ZrIr(010) (Cmcm), terminated by Zr over Ir by r²SCAN → surface formation energy 1.8 J/m2
clinopyroxene magnesium metagermanate(001), terminated by O over 2 O by r²SCAN → Δz of surface O (positive away from the slab center) -0.20 Å
Y2Ag3BiS6(20-1) (C2/m), terminated by a half layer of Ag over Ag and 3 S by r²SCAN → directionally averaged tensile surface stress -0.9 N/m
In3GaO6 (Ia-3), (332) surface, ending in 2 O (out of In4O8) over O, half a plane of In2O2, 2 Ga, In2O (out of In2O2) and O, from the bulk band edges by HSE → ionization potential (IP) 7.3 eV
Ba4GeAs2P2 (P-43n), random alloy by HSE → theoretical band gap 1.5 eV
zinc-blende gallium phosphide, (Cd_Ga + O_P) complex by HSE → binding energy of the complex for Cd_Ga[-] + O_P[+] -> (Cd_Ga-O_P)[0] (positive if bound) 1.13 eV, binding energy of the complex for Cd_Ga[-] + O_P[-] -> (Cd_Ga-O_P)[2-] (positive if bound) 0.22 eV
Cr3PtN(100) (P-4m2), terminated by Cr2N over CrPt and, on the other side, terminated by CrPt over Cr2N by r²SCAN → avg. surface energy γs 1.81 J/m2, half the trace of the mean surface stress tensor (tensile positive) 1.8 N/m
BN (F-43m), C on B's site next to S on N's site by r²SCAN (remark: C_B–S_N can rearrange into a lower defect) → binding energy of the complex for C_B[+] + S_N[+] -> (C_B-S_N)[2+] (positive if bound) -0.52 eV, binding energy of the complex for C_B[0] + S_N[+] -> (C_B-S_N)[+] (positive if bound) 0.66 eV
Ca2MgAs2 (Cmc2_1), O_As center, Wyckoff 4a (0, 0.18, 0.75), at the chemical potential limit that most favors the defect by r2SCAN+rVV10 with HSE06 band edges → defect formation energy of the +1 charge state for EF at the valence band edge 0.70 eV, defect formation energy of the 0 charge state for EF at the valence band edge 2.15 eV, defect formation energy of the -1 charge state for EF at the valence band edge 3.76 eV, defect formation energy of the -2 charge state for EF at the valence band edge 5.88 eV
RbSmMo2O8 (Pbcn), Rb_Sm center by r2SCAN with HSE06 band edges (remark: further charges may be stable; 4f levels left out) → (2-/-) charge transition level above the VBM 2.37 eV, (2-/-) charge transition level below the CBM 2.74 eV
BaMg4Ge3(102) (P4/mmm), terminated by Mg over Ge by r²SCAN → work function φ 3.5 eV
Ti5Ga3(10-11) (P6_3/mcm), terminated by Ga over Ti and Ti by r²SCAN → m_loc of the uppermost Ti sites 1.24 Bohr magnetons
C4H7InO5(110) (Cmcm), terminated by H over 2 H, C, CH, HO2 and C, from the bulk band edges by r2SCAN+rVV10 → ionization potential (IP) 6.4 eV
Y5Sb4S(100) (I4/m), terminated by a half layer of YS over YSb by r2SCAN+rVV10 → surface formation energy 1.0 J/m2
baddeleyite-type hafnium oxide, (N_O + Cu_i) complex by HSE → magnetic moment (q = +2) 0 Bohr magnetons, magnetic moment (q = +1) 1 Bohr magnetons, magnetic moment (q = 0) 0 Bohr magnetons
LiBeP(100) (P4/nmm), terminated by a half layer of LiBeP over LiBeP, from the bulk band edges by HSE → ionization potential (IP) 4.8 eV
Ba3SrTa2O9(0001) (P-3m1), terminated by a half layer of Sr over Ba, from the bulk band edges by r²SCAN → ionization potential (IP) 2.8 eV
β-gallium oxide (C2/m), (Ti_Ga + V_Ga) complex by r²SCAN → (0/+) charge transition level above the VBM -0.08 eV, (2-/0) charge transition level above the VBM 0.87 eV
Ga4TiO8 (C2/m), Ce_Ga center, lattice site 4i, frac. coords [0.24, 0, 0.64] by r2SCAN with HSE06 band edges (remark: further charges may be stable) → no. of unpaired e⁻ (charge +1) 0.00, no. of unpaired e⁻ (charge 0) 1
Ca4SiN4 (P2_1/c), V_N center, 4e (0.4, 0.53, 0.6) by HSE (remark: further charges may be stable) → (2+/3+) charge transition level above the VBM 0.33 eV, (2+/3+) charge transition level below the CBM 2.13 eV, (+/2+) charge transition level above the VBM 1.13 eV, (+/2+) charge transition level below the CBM 1.33 eV
La21Mn8C12Bi7 (Fm-3m), V_Bi[0] center, 4b lattice site, (x, y, z) = (0.5, 0.5, 0.5), Bi-rich chemical potential limit by r²SCAN → unrelaxed defect formation energy 3.28 eV, change in total magnetic moment 0.0 Bohr magnetons
VO3 (C2/m), (001) surface, ending in half a plane of O over half a plane of O and 2 O by r2SCAN+rVV10 → Δz of surface O (positive away from the slab center) 0.11 Å
Ca2Ni4ZnP3(100) (P-4m2), terminated by CaNi2ZnP over CaNi2P2 by r²SCAN → work function φ 4.1 eV
SnS1.487O0.513 (P-3m1), random alloy by r2SCAN+rVV10 → mean separation between nearest-neighbor tin and sulfur atoms 2.55 Å, mean separation between nearest-neighbor tin and oxygen atoms 2.14 Å
AgCuHgSiSe4 (I-4), N on Se's site by r2SCAN with HSE06 band edges → (-/0) charge transition level above the VBM 0.05 eV, (-/0) charge transition level below the CBM 0.80 eV
BaLa2FeS5(101) (I4/mcm), terminated by a half layer of S over La, from the bulk band edges by r²SCAN → electron affinity χ 4.0 eV
rock-salt ZrC (Fm-3m), dilute Si solute by r²SCAN (remark: it replaces C; with a chemical potential of -1.29 eV for the replaced atom) → ΔH_sol (elemental solute reference) 1.34 eV
LiGeSe2 (P-1), N_Se center, Wyckoff position 2i (0.29, 0.78, 0.4), at the chemical potential limit that most favours the defect by r2SCAN with HSE06 band edges (remark: further charges may be stable) → defect formation energy at mid-gap 2.44 eV
delta-germanium disulfide, Sb_Ge center by r2SCAN+rVV10 with HSE06 band edges → no. of unpaired e⁻ (charge +1) 0.00, no. of unpaired e⁻ (charge 0) 1, no. of unpaired e⁻ (charge -1) 0.00
Rb2AgAs3Se6 (P2_1/c), Ge_As center, Wyckoff position 4e (0.34, 0.54, 0.37), at the chemical potential limit most favorable to the defect by r2SCAN+rVV10 with HSE06 band edges → defect formation energy of the +1 charge state for EF at the valence band edge 0.46 eV, defect formation energy of the 0 charge state for EF at the valence band edge 0.80 eV, defect formation energy of the -1 charge state for EF at the valence band edge 1.65 eV
La4SiO8 (Pnma), self-trapped hole (STH) by r²SCAN → polaron self-trapping energy 0.85 eV, Et − Ev 2.44 eV, distortion energy E_dist 1.59 eV
NiPdGe (P4/nmm), dilute-limit V incorporation by r²SCAN (remark: it replaces Pd) → dissolution energy at saturation 0.79 eV, misfit volume ΔV 1.2 Å³ per solute atom, solute magnetic moment 2.2 Bohr magnetons